Simulation summary

formula	space group	case	theory	remark	result
MnFeCo2Ni	Fmm2	+1.2% biaxial strain in the (001) plane	PBEsol+DMFT	-	largest lasting moment of a d shell in the paramagnet 1.905 μB; largest instantaneous moment of a d shell 2.663 μB
Ba2FeTaO6	P4/mmm	+1.6% biaxial strain in the (001) plane, other dimensions held	PBEsol+DMFT	not the ground state	largest lasting moment of a d shell in the paramagnet 4.682 μB; largest instantaneous moment of a d shell 4.713 μB
layered perovskite distrontium ruthenate	I4/mmm, No. 139	10 GPa	PBEsol+DMFT	-	largest lasting moment of a d shell in the paramagnet 0.677 μB; largest instantaneous moment of a d shell 1.679 μB; mass enhancement of the quasiparticles 1.737
monoclinic Ni₂CuSe₆	C2/m, No. 12	+1% [010] uniaxial strain	PBEsol+DMFT	-	largest lasting moment of a d shell in the paramagnet 0.053 μB; largest instantaneous moment of a d shell 1.076 μB; mass enhancement of the quasiparticles 1.077
tetragonal TiWSi₄	P4/nmm, No. 129	-	PBEsol+DMFT	-	largest lasting moment of a d shell in the paramagnet 0.137 μB; largest instantaneous moment of a d shell 1.636 μB; mass enhancement of the quasiparticles 1.092
tetragonal InCuFe₂Te₄	I4̄2m, No. 121	-	PBEsol+DMFT	-	largest lasting moment of a d shell in the paramagnet 2.723 μB; largest instantaneous moment of a d shell 2.862 μB
rhombohedral MnRh₂Al₄	R3̄m, No. 166	in the MnCo₂Al₄ lattice	PBEsol+DMFT	-	largest lasting moment of a d shell in the paramagnet 2.675 μB; largest instantaneous moment of a d shell 2.991 μB
cubic ScNi₂Cd	Fm3̄m, No. 225	-	PBEsol+DMFT	-	largest lasting moment of a d shell in the paramagnet 0.096 μB; largest instantaneous moment of a d shell 0.965 μB; mass enhancement of the quasiparticles 1.266
PtMn	P4/mmm	+2% biaxial strain in the (100) plane	PBEsol+DMFT	-	largest lasting moment of a d shell in the paramagnet 3.821 μB; largest instantaneous moment of a d shell 3.942 μB
Ba4NiAgO8	Cmmm	-	PBEsol+DMFT	-	largest lasting moment of a d shell in the paramagnet 0.106 μB; largest instantaneous moment of a d shell 1.208 μB; mass enhancement of the quasiparticles 1.126
tetragonal LaNiAs₂	P4/nmm, No. 129	ε_biax = +1% in the (001) plane	PBEsol+DMFT	-	largest lasting moment of a d shell in the paramagnet 0.097 μB; largest instantaneous moment of a d shell 1.005 μB; mass enhancement of the quasiparticles 1.209
HfZrMoS6	P-31m	-	PBEsol+DMFT	-	largest lasting moment of a d shell in the paramagnet 0.707 μB; largest instantaneous moment of a d shell 1.949 μB; mass enhancement of the quasiparticles 1.489